Calculated properties

According to DFT-r2SCAN, La in place of Mo in the Mo(110)/SiO2 (amorphous)/Mo(110) heterostructure with a surplus of 1.8 O per nm² (1.6 Å from the outermost atomic plane of the electrode at interface 1, coordinated by 6 Mo and 2 O, 8.9×10¹³ cm⁻²) (remark: one site in one model; the defect moves or rebonds away from this site) has a length of the La atom's shortest bond, to O of 2.21 Å and a Bader charge of the La atom of 1.76 e.